Computed values

| formula | space group | method | net magnetization [μB per atom] |
|---|---|---|---|
| Ti2V3Mo4 | P-3m1 | r²SCAN | 0.00 |
| CeIrPtSi2 | P4/nmm | r²SCAN | 0.00 |
| CrHfF6 | I4/mmm | r2SCAN+U | 0.00 |
| Fe2Pt3Ag | P4/mmm | r²SCAN | 1.25 |
| Na2Ti3Cl8 | C2/m | r2SCAN+U | 0.15 |
| V5Fe4Co | P4/mmm | r²SCAN | 0.07 |
| Ca2AgF6 | P42/mnm | r²SCAN | 0.00 |
| CrPd6Au2 | P42/mnm | r²SCAN | 0.00 |